| Formula | Case | Method | Maximum restoring force F_max on Cu [eV/Å] | Copper height increase Δh at peak force [Å] | Exit angle relative to the surface normal as the copper breaks free [deg] | Surface-parallel component of the Cu kinetic energy at escape [eV] | Lattice kinetic energy as the departing Cu atom clears the slab [eV] | Displacement of the most displaced slab atom as the copper atom clears the surface [Å] |
|---|---|---|---|---|---|---|---|---|
| (100) surface of copper, initially bare, with 1.0 chlorine atoms added per square nanometer | recoil ejection of Cu from the surface, Cu kicked along the outward surface normal with 5.337 eV, bonded by 8 Cu-Cu and 1 Cu-Cl bonds, 1.67 Å beneath the topmost atom, 1.01 nm² supercell, T = 0 K, single trajectory | r²SCAN molecular dynamics | 2.20 | 0.92 | 41 | 0.15 | 0.41 | 0.26 |